Calculated properties

Calculations on a substitutional phosphorus impurity at the oxygen site (P_{O}) in ferroelectric LiTaO3 with r²SCAN yield a shortest P–O separation, defect charge +7 of 1.71 Å.
With r²SCAN, we obtain for a substitutional phosphorus impurity at the lanthanum site (P_{La}) in cubic La2O3 [#206] (on the 8a site with 6 O neighbours at a mean 2.45 Å) a shortest P–O separation, defect charge +2 of 1.54 Å, an off-center displacement of P (charge state +2) of 0.77 Å, a shortest P–O separation, defect charge 0 of 1.64 Å and an off-center displacement of P (charge state 0) of 0.71 Å.